DFT results

When the recoil ejection of HfCl from the surface of chlorinated monoclinic HfO₂(1̄11) with 2.3 terminal and 6.9 bridging Cl per nm² (22.87 eV recoil along the outward surface normal applied to HfCl as a unit, bridging ligands included, 4 Hf-O, 2 Hf-Cl and 2 Cl-Hf surface bonds, Hf 2.16 Å beneath the topmost atom, 1.31 nm² supercell, T = 0 K, single MD trajectory, fragment taken as the kicked atoms with any ligands carried along, less any that detached) is calculated with r2SCAN molecular dynamics (remark: may be off, as the trajectory didn't conserve energy well), the KE_⊥ of the departing fragment at 13.06 fs is 20.73 eV, the KE_⊥ of the departing fragment at 23.65 fs is 18.16 eV, the KE_⊥ of the departing fragment at 37.15 fs is 15.61 eV, the KE_⊥ of the departing fragment at 51.36 fs is 12.90 eV, the KE_⊥ of the departing fragment at 65.86 fs is 9.77 eV and the KE_⊥ of the departing fragment at 85.14 fs is 5.52 eV. When O interstitial near the amorphous HfO₂/amorphous In₂O₃ interface (2.4 Å into amorphous HfO₂ from interface 1, bonded to 1 Hf + 2 O at charge +2 and to 2 Hf + 2 In at charge -2) is calculated with TASK (remark: one site in one model; the defect moves or rebonds away from this site; its depth differs with its charge; the same calculation in HSE06 missed its lab check), the U_eff = E(q+1) + E(q−1) − 2E(q) at q = +1 is 0.50 eV. When Sb on Ge's site next to a vacancy of Ge in diamond-cubic Ge (Fd-3m) (at the measured lattice, charge 0, spin 1/2, about Cs symmetry, nucleus: Sb with 3 Ge at 2.64 to 2.66 Å, part of the defect, 3.56 Å from the atom with the most spin) is calculated with DFT-HSE06, the ¹²¹Sb nuclear quadrupole coupling constant is 205 MHz, the EFG asymmetry (Vxx − Vyy)/Vzz is 0.24, the net spin within the atom's Voronoi cell is 0.017 electrons, the PAW-sphere s spin population of the atom is 0.007 electrons, the l = 1 component of the spin population in the atom's PAW sphere is -0.001 electrons and the atomic d spin population ρd (PAW sphere) is 0.003 electrons. We ran HSE06-D3(BJ)//r2SCAN+rVV10 on the reaction Sn* + 2 Zn(CH3)2(g) → [2 Zn in Sn's place]* + Sn(CH3)4(g) at a top Sn atom (originally bonded to 5 O) on bare (110) surface of rutile SnO₂ (1.29 nm² slab cell) (remark: not checked against measurements; sensitive to the slab's thickness) and found that its ΔE_rxn of the conversion is -2.08 eV. When an O atom (bonded to 4 Zn; 3.36 Å from the defect) at interstitial H (charge -1; as a hydroxyl; nearest metals Zn at 2.5 Å, In at 2.7 Å, Zn at 2.7 Å, Zn at 2.8 Å and In at 3.1 Å) in In-Ga-Zn oxide (amorphous, 2:1:3 metal atomic ratio) is calculated with DFT-r2SCAN (remark: not checked against measurements; a learned potential made the glass; metals trap two of the electrons, and in HSE06 such forms are almost never as stable as charge +1; includes a lasting rearrangement of the glass; without the cell's charged background, about 0.2 eV higher per unit of positive charge; with the core hole its sign may differ), the O 1s XPS binding energy shift (initial-state approximation) referenced to the mean of all O sites in the defect-free film is 0.71 eV and the initial-state oxygen 1s core-electron binding energy minus that of the same atom without the defect is 0.41 eV. When a chromium atom occupying a boron lattice site (Cr_B) in c-BN (charge state 0, total spin 3/2, approximate point group C2v) is calculated with DD-PBE0 on HSE06 geometries, the combined contribution of all boron atoms to the net spin magnetisation is 0.18 electrons, the combined contribution of all chromium atoms to the net spin magnetisation is 2.64 electrons and the combined contribution of all nitrogen atoms to the net spin magnetisation is 0.17 electrons. When the iodine interstitial (Iᵢ) in cubic HfN (No. 225) (lowest-energy site, I kicks out N and occupies its site, I coordinated by 6 Hf and 12 N, host N displaced off-lattice) is calculated with DFT-r2SCAN, the I vibrational energy ħω (lowest of three modes, frozen host lattice) is 28 meV, the I LVM energy (middle of 3 modes, fixed host) is 29 meV and the vibrational quantum hν of I in a rigid host (stiffest of three modes) is 30 meV. We ran HSE06 on r2SCAN geometries on an In atom (bonded to 5 O; 2.68 Å from the defect) at two interstitial H from a split H2 (charge 0; as one H on metal and a hydroxyl; the metals nearest to either H are Zn at 1.7 Å, Zn at 1.8 Å, Ga at 2.3 Å, Zn at 2.5 Å and In at 2.7 Å) in In-Ga-Zn oxide (amorphous, 1:3:6 metal atomic ratio) (remark: such values missed their lab check, which had only other elements; a learned potential made the glass) and found that its ¹¹⁵In nuclear quadrupole coupling constant (C_Q) is -206 MHz. When the reaction WCl5 → WCl4* + Cl* (dissociative adsorption) on bare α-Al2O3(0001) (A_cell = 1.37 nm²) is calculated with r2SCAN+rVV10, the slab HOMO energy vs. vacuum before reaction is -6.70 eV, the slab LUMO energy relative to vacuum before the reaction step is -1.34 eV and the μz(TS) − μz(initial surface) per cell with z pointing out of the surface is -0.56 e Å. We ran RPBE//rev-vdW-DF2 on Ni(CO)₃ on Si-terminated NiSi₂(111) with 15.6 Ni atoms per nm² preadsorbed (slab cell with a surface area of 1.15 nm²) (remark: the same calculation in rev-vdW-DF2 missed its lab check on clean surfaces; it binds differently on the clean surface) and found that its adsorption energy penalty vs. the clean surface (positive = weaker binding) is -1.65 eV. We ran optB88-vdW on rev-vdW-DF2 geometries on an ordered monolayer of the alkyne C8H6 (R-C≡CH → RCC* + ½ H2, R = phenyl) on adsorbate-free Ni(111) surface (2-molecule cell, 4.81 molecules/nm²) (remark: not checked against measurements) and found that its grafting energy per molecule from the vapour onto the ungrafted surface (favourable when negative) is -2.12 eV. We ran DFT-r2SCAN on a tellurium vacancy defect paired with an arsenic atom occupying a tellurium lattice site (Vac_Te–As_Te) in cubic CdTe (net charge +1 e) and found that its Q_Cd (Bader, single atom at r = 2.0 Å from the defect centre) is 0.53 e, its average net Bader charge of 2 cadmium atoms at a distance of 3.5 Å from the defect centre is 0.58 e, its average net Bader charge of 2 tellurium atoms at a distance of 4.0 Å from the defect centre is -0.58 e, its average net Bader charge of 2 cadmium atoms at a distance of 4.2 Å from the defect centre is 0.56 e, its Q_Cd (Bader, single atom at r = 4.7 Å from the defect centre) is 0.57 e and its Q_Te (Bader, single atom at r = 5.2 Å from the defect centre) is -0.59 e. We ran DFT-r2SCAN on an O atom (bonded to 1 In and 2 Ga; 3.69 Å from the defect) at interstitial H (charge -1; as a hydroxyl; nearest metals In at 2.5 Å, In at 2.5 Å, In at 2.5 Å, Ga at 2.9 Å and Ga at 3.1 Å) in non-crystalline In-Ga oxide of metal composition In:Ga = 1:2 (remark: not checked against measurements; a learned potential made the glass; metals trap two of the electrons, and in HSE06 such forms are almost never as stable as charge +1; includes a lasting rearrangement of the glass; without the cell's charged background, about 0.2 eV higher per unit of positive charge; with the core hole its sign may differ) and found that its O 1s XPS binding energy shift (initial-state approximation) referenced to the mean of all O sites in the defect-free film is 0.15 eV and its initial-state oxygen 1s core-electron binding energy minus that of the same atom without the defect is 0.06 eV. When the band of the bend of CH bonded to two C and Hf (mixed with the C-C stretch of CH bonded to two C and Hf; the 2nd highest in wavenumber of 7 such; 2 modes per cell) at the reacting site after the step O-H* + Hf(MeCp)2Me(OMe) → O-Hf(MeCp)Me(OMe)* + MeCpH on α-cristobalite SiO₂(101) surface with 4.9 single silanol groups per nm² (1.6 nm² per periodic cell) is calculated with r2SCAN+rVV10 (remark: not checked against measurements; the product may have lower forms), the absolute IR intensity A per cell (E-field perpendicular to the surface) is 0.1 km/mol. We ran RPBE//r2SCAN+rVV10 on the reaction 1/2 Br2(g) → Br(surface) on Br-covered Ir(100) at a coverage of 3.4 Br atoms/nm², starting from the clean surface (1.18 nm² slab cell) (remark: r2SCAN+rVV10 missed its lab check) and found that its average ΔE of reaction over the coverage range from zero to the present coverage is -1.48 eV and its ΔEr averaged over the coverage interval starting at 0.9 nm⁻² and ending at this coverage is -1.49 eV. We ran r2SCAN-D4/SMD//B3LYP-D4 on the hydrolytic cleavage of the Si-C bond in aqueous Si(OH)₃-CH₃ (a cluster representing a low-k OSG dielectric) (etchant at 1 mol/L, no additional explicit waters, direct adduct-free path) (remark: this method missed its lab check) and found that its overall free-energy barrier ΔG‡ (25 °C, largest climb from the reactants or any earlier minimum) is 192.4 kJ/mol and its log10 of the per-bond transition state theory rate in s⁻¹ at 25 °C in pure H2O is -20.9. When the first transition state in the aqueous cleavage of the Ga-O bond of Ga(OH)2(H2O)-OGa(OH)2(H2O) (a cluster model of Ga2O3) by HF (3 further explicit waters, etchant at 1 mol/L, a path on which the metal first binds the new group; at this point: Ga-F forms) is calculated with B3LYP-D4/C-PCM, the imaginary frequency magnitude is 91 cm⁻¹ and the ∠(forming bond, bond to LG) is 80 deg. We ran LDA on r2SCAN+rVV10 geometries on a tetragonal BaTiO₃(001) thin film (space group P4mm) with platinum (001) top and bottom electrodes shorted together (25 cation planes, BaO termination, fcc Pt electrodes adopting the film's in-plane lattice, abrupt single-domain model) (remark: the same calculation in HSE06 missed its lab check) and found that its Φn (P pointing away from the interface) is 0.42 eV, its n-type SBH (polarization into the interface) is 0.81 eV, its φBp at the interface where P points from the electrode into the film is 1.36 eV and its φBp at the interface where P points from the film into the electrode is 0.98 eV. We ran optB86b-vdW on r2SCAN geometries on vacancy-assisted calcium migration in cubic TaC (No. 225) (on the Ta sublattice, in a pair with one Ta vacancy) (remark: not checked against measurements) and found that its vacancy–solute binding energy, positive for attraction is -0.11 eV. When O on N's site with added H near the interface of pseudomorphic Al0.25Ga0.75N on GaN(0001) (3.4 Å into the Al0.25Ga0.75N from interface 1, the Ga face, (0001), of GaN against Al0.25Ga0.75N) is calculated with DFT-r2SCAN (remark: one site in one model; one charge is only metastable; its depth differs with its charge; the same calculation in HSE06 missed its lab check), the +2/+1 trap level above the GaN valence band edge is 2.72 eV. We ran DFT-r2SCAN on the carbon self-interstitial paired with a scandium atom occupying a silicon lattice site (Cᵢ–Sc_Si) in 4H-SiC (No. 186) (quasi-cubic Si site, spin moment 0 μB in charge state -1 and 1 μB in charge state -2) (remark: such barriers missed their lab check, and real ones can be far lower) and found that its electron capture barrier Eb (classical, CCD, initial charge state q = -1) is 0.01 eV, its electron capture barrier from Marcus theory (initial charge state -1) is 0.01 eV and its Marcus hole-capture barrier, q = -2 is 2.17 eV. When an O atom (bonded to 1 In, 1 Ga and 1 Zn at 1.86 to 2.17 Å) in In-Ga-Zn oxide (amorphous, 2:1:2 metal atomic ratio) (quenched structure 5, no defects) is calculated with r2SCAN with semicore states (remark: such values missed their lab check; a learned potential made the glass), the oxygen-17 quadrupolar coupling C_Q is 4.43 MHz. We ran DFT-HSE06 on an oxygen vacancy defect paired with a silicon atom occupying a zirconium lattice site (Vac_O–Si_Zr) in monoclinic ZrO₂ (No. 14) (charge -1, spin 1/2, on the O site with 3 Zr at a mean 2.09 Å, about C1 symmetry, nucleus: Zr with 7 O at 2.04 to 2.29 Å, 3.41 Å from the atom with the most spin) (remark: the isotropic part lacks core polarization) and found that its b(⁹¹Zr) (axial hf coupling, A∥ = a + 2b) is -0.98 MHz. When one Cl atom captured by the Co monovacancy in cubic CoSi (No. 198) is calculated with PBEsol on rescaled r2SCAN geometries (remark: not checked against measurements; the small cell strains the interstitial, raising its energy), the log₁₀(N_vac/N_host) for a trapped Cl fraction of 0.5 at T = 100 °C is -52.1, the log₁₀(N_vac/N_host) for a trapped Cl fraction of 0.5 at T = 400 °C is -29.3 and the log₁₀(N_vac/N_host) for a trapped Cl fraction of 0.5 at T = 800 °C is -18.7.